Mo6AgNi in No. 200 by PBEsol => formation energy 0.2 eV per atom